Compound; Space group; Theory; Remark; Mean electronic relative permittivity; Mean lattice thermal conductivity at 300 K [W/(m K)]; Mean lattice thermal conductivity at 300 K with a single isotope of each element [W/(m K)]; Long-wavelength refractive index (mean over directions)
ordered Mg0.5Hg0.5S; Pmc21, no. 26; DFT (PBEsol); doubtful; 6.204; 2.138; 2.162; 2.491